r2SCAN+rVV10 predicts that a Cl atom (in ClH3MoO3; bonded to Mo) of the adsorbed product of the step O-MoCl2(OH)2* + H2O → O-MoCl(OH)3* + HCl (earlier: MoCl5 binds at O-H and loses Cl as HCl, then H2O replaces the grafted group's Cl with OH, releasing HCl (twice)) on α-cristobalite SiO2(101) with 4.9 single silanols per nm² (coverage 0.61 per nm²) (remark: the product may have lower forms) has a bond length Cl-Mo of 2.37 Å and a height above the adsorbate-free surface's top heavy atom of 3.1 Å.